{"formula": "Ta2SnO6", "sg": "C2/c", "case": "Fe substituting for Sn, 1 in 4", "xc": "PBEsol", "substitution energy E_sub [eV]": 1.87}
{"formula": "V3Ba2O9", "sg": "P2_1, monoclinic", "case": "Ge substitutional on O (Ge(O)) (site 7 of 9), 1 out of 18", "xc": "mBEEF", "remark": "doubtful: it includes the strain energy of another functional's geometry", "substitution energy E_sub [eV]": 6.23}
{"formula": "Al3Ga4P7", "sg": "R3, rhombohedral", "case": "Ge substitutional on P (Ge(P)) (site 3 of 3), 1 out of 21", "xc": "HSE06", "substitution energy E_sub [eV]": 2.36}
{"formula": "CuBaSi", "sg": "P2_13, cubic", "case": "Cs substitutional on Ba (Cs(Ba)), 1 out of 8", "xc": "HSE06", "substitution energy E_sub [eV]": 1.95}